Calculated properties

Crystal	Symmetry	System	experiment	Theory	Remark	Result
orthorhombic silicon(IV) sulfide	-	+3% strain applied along the [100] axis	-	HSE06+D3	-	wavenumber of the lowest-lying optical phonon at the Brillouin zone centre (negative if imaginary) 56.26 cm-1
B2 ScRh	Pm-3m	-	a = 3.204 Å (CsCl type)	DFT (PBEsol)	-	unit-cell edge length a 3.187 Å; D_calc 7.584 g cm⁻³; nearest-neighbor distance averaged over all atoms 2.760 Å
ZrOs	R-3m	-	-	PET-OMAD-S (machine-learned potential)	-	Voigt-Reuss-Hill Poisson ratio ν_VRH 0.302; polycrystalline longitudinal elastic wave velocity vl 4.921 km/s; shear sound speed (polycrystalline) 2.619 km/s; Debye temperature ΘD from the average sound velocity 338.0 K
Li3TaSe2Te2	Cmm2	-	-	HISS	doubtful	effective mass of electrons 1.30 m₀